DFT results

crystal  case  method  remark  C_Q(¹⁷O) [MHz]  electric-field-gradient (EFG) asymmetry η
amorphous ternary oxide containing indium and gallium in a mole ratio of 1 to 2  O atom (bonded to 1 In and 2 Ga; 3.84 Å from the defect) at an O vacancy holding two H (charge +2; as one H on metal and a hydroxyl; the missing O was bonded to 2 Ga; nearest metals Ga at 1.8 Å, Ga at 2.0 Å, Ga at 2.7 Å, In at 3.3 Å and In at 3.5 Å)  r2SCAN meta-GGA  such values missed their lab check; a learned potential made the glass  5.25  0.53